First-principles data

When the band of the N-H stretch of weakly hydrogen-bonded NH2 bonded to Hf and Si (the lower in wavenumber of 2 such; one mode per cell) at the reacting site after the step N-H* + HfI4 → N-HfI3* + HI on β-Si3N4(0001) with 6.0 NH2 and 6.0 NH per nm² (1.5 nm² cell) is calculated with r2SCAN+rVV10 (remark: the product may have lower forms), the average length of the stretching bonds is 1.027 Å, the interatomic force constant along the bond axis, from the Cartesian Hessian is 35.6 eV/Å² and the length of the H···I hydrogen bond is 2.54 Å.
We ran r2SCAN+rVV10 on the band of the antisymmetric C-H stretch of CH3 bonded to C (2 modes per cell) at the reacting site after the step O-SiMe3* + ZnEt2 → O-ZnEt* + SiMe3Et (earlier: SiMe3(NMe2) binds at O-H and loses NMe2 as HNMe2) on α-cristobalite SiO2(101) with 4.9 single silanols per nm² (1.6 nm² cell) (remark: the product may have lower forms) and found that its average length of the stretching bonds is 1.094 Å and its interatomic force constant along the bond axis, from the Cartesian Hessian is 29.5 eV/Å².
We ran r2SCAN+rVV10 on the band of the antisymmetric Mo-O stretch of O bonded to two Hf and Mo (mixed with the skeletal bend at Hf bonded to seven O; skeletal bend at Mo bonded to five O; the higher in wavenumber of 2 such; one mode per cell) at the reacting site after the step O-H* + O-MoO2Cl* → (O)2MoO2* + HCl (earlier: MoO2Cl2 binds at O-H and loses Cl as HCl) on hydroxylated monoclinic HfO2(001), with 7.6 bridging OH per nm² (1.1 nm² cell) (remark: the product may have lower forms) and found that its average length of the stretching bonds is 1.938 Å and its interatomic force constant along the bond axis, from the Cartesian Hessian is 14.0 eV/Å².